{"formula": "amorphous Si3N4 surface with 4.3 NH2 nm⁻² and 4.3 NH nm⁻²", "case": "reaction NH2* + HCOOH → O2CH* + NH3, 1.16 nm² cell", "xc": "r²SCAN+rVV10", "remark": "this method missed its lab check on barriers; its edge-sharing tetrahedra may be unusually reactive; one patch of a glass that a learned potential made; the slab has a lower form", "ETS − EIS, with the adsorbed state as initial state (IS) [eV]": 0.91, "apparent barrier (transition state vs. separated reactants) [eV]": -0.11}
{"formula": "methylated amorphous SiO2 (a model of SiOCH), with 2.8 Si-CH3 and 1.4 OH per nm²", "case": "reaction OH* + BuCCH → C6H9* + H2O (BuCCH = 1-hexyne), 1.45 nm² cell", "xc": "HSE06-D3(BJ)//r²SCAN+rVV10", "remark": "r2SCAN+rVV10 missed its lab check on barriers; one patch of a glass that a learned potential made; the slab may have a lower form", "ETS − EIS, with the adsorbed state as initial state (IS) [eV]": 2.51, "apparent barrier (transition state vs. separated reactants) [eV]": 1.65}
{"formula": "hydrogen-terminated Si(001)-2×1 surface", "case": "reaction SiHCl3(g) + H* → SiHCl2* + HCl(g) (exchange with a surface group; the two bonds swap partners) at a surface Si atom, 2.36 nm² cell", "xc": "rev-vdW-DF2//r²SCAN+rVV10", "remark": "not checked against measurements", "surface reaction barrier from the adsorbed reactant, E_act [eV]": 1.80, "apparent activation energy (TS relative to the separated reactants) [eV]": 1.50, "barrier for the back reaction of the adsorbed products [eV]": 1.13, "maximum uphill energy along the full pathway through desorption, from any state to any later one [eV]": 1.80}
{"formula": "otherwise H-covered 4H-SiC(000-1) with bilayer steps", "case": "reaction SiH2(g) → SiH2* (addition to dangling bonds; the Si atom bridges the two sites) at an atom of a step's edge and the lower terrace's nearest (bare Si and bare C), 2.62 nm² cell", "xc": "r²SCAN+rVV10", "remark": "this method missed its lab check on barriers; no saddle was found", "activation energy from the start of the reaction path [eV]": 0.00}
{"formula": "OH-terminated amorphous Al2O3 (7.2 OH nm⁻²)", "case": "reaction B2H6 → B2H6* (in which its B-H bond parts), 1.11 nm² cell", "xc": "HSE06-D3(BJ)//r²SCAN+rVV10", "remark": "r2SCAN+rVV10 missed its lab check on barriers; includes a surface proton's move; one patch of a glass that a learned potential made; the slab has a lower form", "ETS − EIS, with the adsorbed state as initial state (IS) [eV]": 0.47}
{"formula": "clean m-HfO2(001)", "case": "etch step *Hf + *OH + HF(g) → *Hf-F + H2O(g) (HF turning OH into H2O; once the site has reacted with 1 HF), 1.06 nm² cell", "xc": "HSE06-D3(BJ)//r²SCAN+rVV10", "remark": "not checked against measurements; a lower path may exist; the surface is metastable, as it has a lower form", "forward activation barrier starting from the adsorbed reactant [eV]": 0.69, "energy of the transition state relative to the isolated reactants [eV]": -0.01, "ETS − E_products(ads) [eV]": 0.62}
{"formula": "pristine (100) surface of TiN", "case": "reaction thiophene → C4H3S* + H* (by C-H scission, with the H going to the surface's N), 1.16 nm² cell", "xc": "r²SCAN+rVV10", "remark": "this method missed its lab check on barriers; its electronic state is in doubt", "ETS − EIS, with the adsorbed state as initial state (IS) [eV]": 1.68, "apparent barrier (transition state vs. separated reactants) [eV]": 0.39}
{"formula": "hydrogen-passivated (2×1) reconstruction of the germanium (001) surface, outside the reaction site", "case": "reaction Cl* + H* → HCl(g) (recombinative desorption; both atoms leave one Ge atom) with both atoms from the first of two neighbouring top atoms that aren't dimerised (GeH-Cl and GeH-H), 2.56 nm² cell", "xc": "r²SCAN+rVV10", "remark": "this method missed its lab check on barriers", "forward reaction barrier, Ea,fwd [eV]": 1.91, "barrier for the back reaction of the adsorbed products [eV]": 0.62}
{"formula": "otherwise clean Si0.5Ge0.5(001)-2×1, strained to the lattice of Si (−2.0%)", "case": "reaction H* + H* → H2(g) (recombinative desorption) at the two atoms of one dimer (Si-H and Ge-H), 2.36 nm² cell", "xc": "rev-vdW-DF2//r²SCAN+rVV10", "remark": "r2SCAN+rVV10 missed its lab check on barriers; a higher saddle may lie on the way; one random arrangement of the alloy; other bonds change too; the reference surface relaxed to a lower form; the surface rearranged as it relaxed", "forward reaction barrier, Ea,fwd [eV]": 1.86, "barrier for the back reaction of the adsorbed products [eV]": 0.61}
{"formula": "H-covered Al0.25Ga0.75N(0001)-2×2 with N adatoms", "case": "reaction Mg(C5H5)2(g) + H* → MgC5H5* + C5H6(g) (exchange with a surface group; the molecule's C atom bonds to the surface group's H atom, and the rest of the molecule stays on the surface) at a surface N adatom, 1.04 nm² cell", "xc": "r²SCAN+rVV10", "remark": "not checked against measurements; a higher saddle may lie on the way; one random arrangement of the alloy; the saddle covers only a later part of the step", "activation energy from the start of the reaction path [eV]": 1.36, "apparent activation energy (TS relative to the separated reactants) [eV]": 0.52, "barrier for the back reaction of the adsorbed products [eV]": 0.52, "maximum uphill energy along the full pathway through desorption, from any state to any later one [eV]": 1.54}
{"formula": "hydroxylated monoclinic ZrO2(001), with 7.5 bridging OH per nm²", "case": "reaction O-H* + MoO2Cl2 → O-MoO2Cl* + HCl (first ligand exchange), 1.07 nm² cell", "xc": "rev-vdW-DF2//r²SCAN+rVV10", "remark": "r2SCAN+rVV10 missed its lab check on barriers", "surface reaction barrier from the adsorbed reactant, E_act [eV]": 1.57, "apparent activation energy (TS relative to the separated reactants) [eV]": -0.09, "reverse barrier from an intermediate [eV]": 1.41}
{"formula": "OH-terminated amorphous TiO2 (4.1 OH nm⁻²)", "case": "reaction O-H* + Ru(EtCp)(NC4H4) → O-Ru(EtCp)* + pyrrole (Ru(EtCp)(NC4H4) = (ethylcyclopentadienyl)(pyrrolyl)ruthenium), 1.46 nm² cell", "xc": "r²SCAN+rVV10", "remark": "this method missed its lab check on barriers; one patch of a glass that a learned potential made", "ETS − EIS, with the adsorbed state as initial state (IS) [eV]": 0.99, "apparent barrier (transition state vs. separated reactants) [eV]": -0.78}